Within HSE06 ΔSCF on r²SCAN+rVV10 geometries, a Cl atom (in Cl4H5HfN3Ta; bonded to Ta; Cl-Ta 2.42 Å; one of 3 alike) of the adsorbed product of the step Hf-N-H* + TaCl5 → Hf-N-TaCl4* + HCl (earlier: HfCl4 binds at N-H and loses Cl as HCl, then NH3 replaces the grafted group's Cl with NH2, releasing HCl (three times)) on NH$_{2}$/NH-terminated β-Si$_{3}$N$_{4}$(0001) with 6.0 NH$_{2}$ nm⁻² and 6.0 NH nm⁻² (adsorption density 0.67 nm⁻²) (remark: not checked against measurements; the product may have lower forms) is found to have a Cl 2p3/2 CLS w.r.t. site-averaged Ta-bound Cl in TaCl$_{5}$(g) of -4.03 eV.
Within PBE0-D3(BJ), gaseous CuCp(C2Me2) (C2Me2: 2-butyne) is found to have a dipole moment μ of 3.38 D, an E$_{HOMO}$ of -5.37 eV, a calculated frontier orbital energy gap of 5.04 eV, a vibrational zero-point energy of 443.6 kJ mol⁻¹, a standard-state entropy at 298 K of 458 J/(mol K) and a strongest IR band position (harmonic) of 786 cm^-1.
Within transition-state theory on HSE06-D3(BJ)//r²SCAN+rVV10, the reaction SiHCl3(g) → SiHCl2* + Cl* (dissociative adsorption; SiHCl2 goes to the Ge atom and Cl to the Si atom) at two neighbouring rebonded atoms at a step's foot (bare Si and bare Ge) on H-covered Si(001)-(2×1) with rebonded SB step edges, apart from the reacting sites (4.73 nm² surface cell) (remark: r2SCAN+rVV10 missed its lab check on barriers) is found to have a log10 of the rate coefficient in s⁻¹ for crossing the barrier out of the adsorbed state at 800 °C of 11.0 and a log10 of the rate coefficient in s⁻¹ for crossing the barrier out of the adsorbed state at 1000 °C of 11.1.
Cl in place of one Si atom 3.0 Å below the Co/Si-terminated CoSi(100) surface was studied in BEEF-vdW on rescaled rev-vdW-DF2 geometries (remark: the same calculation in rev-vdW-DF2 missed its lab check on pure metals; the clean slab may be magnetic), where its formation energy of substitutional Cl on the Si site relative to HCl(g) − 1/2 H$_{2}$(g) and Si(s) equals 4.93 eV.
a neutral Ne atom interacting with a neutral Lu atom in vacuum (most stable electronic state found, E = 0 for the dissociated atoms) was studied in scalar-relativistic CCSD(T) (remark: not checked against measurements; less sure, as one determinant describes the pair poorly), where its interaction energy at a separation of 0.9 Å equals 116.5 eV.
An indium-on-gallium substitution in zinc blende GaAs (F$\bar{4}$3m) (μ$_{i}$ = μ$_{i}$(pure element) for every species) was studied in r²SCAN with HSE06 band edges (remark: not checked against measurements), where its energy of defect formation with the Fermi level at the gap centre equals 0.32 eV and its energetically most favorable charge state, Fermi level halfway between VBM and CBM equals 0.00 e.
The reaction C5H9O2* + H2 → tBuCOOH + H* at a full inhibitor layer of pivalic acid (bound by tBuCOOH + OH* → C5H9O2* + H2O; 3.6 per nm²) on amorphous Al$_{2}$O$_{3}$ surface with an OH density of 7.2 nm⁻² (1.11 nm² supercell) was studied in rev-vdW-DF2//r²SCAN+rVV10 (remark: r2SCAN+rVV10 missed its lab check on layers' densities and losses; a higher saddle may lie on the way; one patch of a glass that a learned potential made; the slab has a lower form), where its ΔE‡ (from the adsorbed state) equals 1.34 eV and its E$_{TS}$ − E(separated reactants) equals 1.29 eV.
Within r²SCAN-D4//ωB97X-D3(BJ), the gas-phase dissociative ionization e⁻ + TaF2(OH) → TaF(OH)⁺ + F + 2 e⁻ (remark: not checked against measurements) is found to have a thermochemical threshold at 0 K of 13.83 eV.
Within ωB97M-V//ωB97X-D3(BJ), the gas-phase dissociation RhCp(CO)(SMe2) → RhCp(CO) + Me2S (remark: not checked against measurements; a ground state's spin is unsure) is found to have a 0 K bond dissociation energy of 1.66 eV.
Within r²SCAN+rVV10, vacancy-compensated Ba-doped Pca2₁ Hf$_{0.5}$Zr$_{0.5}$O$_{2}$, Ba on 3.12% of cation sites and vacancies on 1.56% of O sites ((001) film, ε$_{xx}$ = ε$_{yy}$ = +1%, single SQS cell (Zr$_{16}$Hf$_{15}$BaO$_{63}$)) is found to have an effective coordination number of O of 3.3 and a mean bond length of oxygen atoms of 2.143 angstrom.
An interstitial gold atom in hexagonal La$_{2}$O$_{3}$ was studied in r²SCAN with HSE06 band edges (remark: a lower state may be missing; spin-orbit coupling matters here, and is left out; less sure for a partly filled d or f shell; r2SCAN misplaces the host's 4f levels; the host's gap may be too narrow), where its trap level E$_{t}$ − E$_{v}$ (3+/1+) equals 1.49 eV, its trap depth E$_{c}$ − E$_{t}$ (3+/1+) equals 3.80 eV, its trap level E$_{t}$ − E$_{v}$ (1+/1−) equals 2.88 eV and its trap depth E$_{c}$ − E$_{t}$ (1+/1−) equals 2.41 eV.
a layer of atomic F on the Al/Ir-terminated IrAl(110) surface (9.8 × 10¹⁴ F atoms/cm²) was studied in BEEF-vdW on rescaled rev-vdW-DF2 geometries (remark: the same calculation in rev-vdW-DF2 missed its lab check on pure metals; the layer reconstructs the surface, and other reconstructions may be lower), where its mean adsorption energy per F atom (F taken from gaseous HF minus ½ H2, negative if exothermic) equals -0.80 eV.
Within ωB97M-V//ωB97X-D3(BJ), gaseous SI2 (name: sulfur diiodide) is found to have a first adiabatic ionization energy of 8.75 eV.
Within r²SCAN-D4//PBE0-D3(BJ), the gas-phase reaction Te(OMe)2 + NH3 → Te(NH2)(OMe) + MeOH (remark: not checked against measurements; the barrier from the reactants' complex may be much higher) is found to have a ΔH‡ (298 K), one step, relative to separated reactants of 55.4 kJ mol⁻¹.
The silicon vacancy in hafnon (HfSiO$_{4}$) (total magnetic moment 4 μB for q = +2 and 3 μB for q = +1, metastable configuration at q = +1) was studied in HISS (remark: the same atoms are lower as another defect; such values missed their lab check), where its E$_{em}$ for electron capture at q = +2 (vertical, if radiative) equals 5.55 eV and its vertical hole photoionization energy of the defect in charge state +2 equals 2.65 eV.
the Ruddlesden-Popper form of Ba$_{3}$Sn$_{2}$O$_{7}$ (stress-free I4/mmm crystal, undistorted RP cell directions, a no longer than b) was studied in DFT-LDA (remark: not checked against measurements), where its average inter-octahedral bond angle at the shared anions equals 178.8 deg.
the bond scission of adsorbed RuO(C$_{6}$H$_{6}$) that gives Ru(C$_{6}$H$_{6}$)* and O* on ruthenium (10$\bar{1}$5) was studied in r²SCAN+rVV10//rev-vdW-DF2 (remark: the same calculation in rev-vdW-DF2 missed its lab check; a bond is so stretched that an adsorbate may be little more than its pieces; the barrier may be too low, as DFT didn't follow the whole path), where its energy barrier for the surface reaction from the adsorbed initial state equals 0.28 eV.
Within r²SCAN+rVV10//rev-vdW-DF2, the elementary step MoCl$_{4}$* + H* ⟶ MoCl$_{3}$* + HCl* on H-precovered Mo(110) at 5.3 H per nm² (surface cell area 1.12 nm²) (remark: the same calculation in rev-vdW-DF2 missed its lab check on clean surfaces' barriers; it may split as it lands; no saddle, and the path may rise further) is found to have a barrier along the proposed path, relative to the separately adsorbed reactants of 2.69 eV.
Within LAK on r²SCAN geometries, a Zn atom (bonded to 3 O; 3.86 Å from the defect) at an O vacancy (charge 0; the missing O was bonded to 1 In, 1 Ga and 1 Zn; nearest metals In at 1.5 Å, Zn at 1.7 Å, Ga at 2.7 Å, Zn at 2.9 Å and Zn at 3.5 Å) in amorphous InGaZnO4 of low density (4.75 g/cm³) (remark: such values missed their lab check; a learned potential made the glass; includes a lasting rearrangement of the glass) is found to have a ⁶⁷Zn quadrupolar coupling constant C_Q of 58.7 MHz.
the gas-phase dissociative ionization e⁻ + CFClI → CClI + F⁺ + 2 e⁻ was studied in CCSD(T)//ωB97X-D3(BJ) (remark: not checked against measurements), where its thermochemical threshold at 0 K equals 21.48 eV.
Within PBE0-D3(BJ), the gas-phase reaction SbCl2(OEt) → SbCl2 + OEt is found to have a Sb-O bond distance to the departing ligand in the reactant complex of 1.923 angstrom, a total Wiberg-Mayer bond index to the leaving ligand of 0.82, a relaxed force constant of the dissociating bond of 346 N/m, a Bader charge of the leaving ligand in the reactant of -0.59 e and an electronic bond dissociation energy without fragment relaxation of 314 kJ mol⁻¹.
Within r²SCAN with spin–orbit coupling + Boltzmann transport with a constant relaxation time, LiRuIn$_{2}$ (Fm$\bar{3}$m) (r2SCAN-optimized geometry) (remark: the same calculation in r2SCAN missed its lab check on Hall coefficients for a constant mean free path; the mean Hall coefficient's sign depends on the scattering that is assumed) is found to have an ordinary low-field Hall coefficient R$_{H}$ at 295 K (negative for electrons) of 0.760 ×10⁻¹⁰ m³/C.
the reaction AlH2(iPr-amd)* → AlH2* + iPr-amd* on Al-terminated θ-CuAl2(001) (iPr-amd: N,N'-diisopropylacetamidinate) was studied in harmonic transition-state theory on rev-vdW-DF2 (remark: this method missed its lab check on barriers; the barrier may be too low, as DFT didn't follow the whole path; DFT didn't follow the whole path), where its decadic logarithm of the forward rate coefficient in s⁻¹ at 200 °C equals 4.9, its decadic logarithm of the forward rate coefficient in s⁻¹ at 300 °C equals 6.5, its decadic logarithm of the forward rate coefficient in s⁻¹ at 400 °C equals 7.7, its log₁₀(k_−1/s⁻¹), reverse step, per site with θ = 1 for each reacting adsorbate, T = 300 °C equals 5.8 and its log10 of the reaction probability per gas-surface collision at 300 °C equals 0.0.
Within RPA+rSE@PBEsol//r²SCAN+rVV10, AlMe2Cl adsorbed on chlorinated monoclinic HfO2(-111), with 2.3 terminal Cl and 6.9 bridging Cl per nm² (undissociated, 0.76 molecules/nm²) (remark: not checked against measurements; counts from the monomer, though the vapour can be largely dimers) is found to have an adsorption energy E$_{ads}$ (negative = exothermic) of -0.78 eV.